Simulation summary

orthorhombic Sn2GeSi5 (space group Pmm2, #25)
functional: PET-OMAD-S (machine-learned potential)
lowest zone-center optical phonon frequency (negative if imaginary): 58.75 cm⁻¹

cubic Al3BN4 (space group P-43m, #215)
functional: PBE
lowest zone-center optical phonon frequency (negative if imaginary): 332.8 cm⁻¹
⟨ε∞⟩: 4.869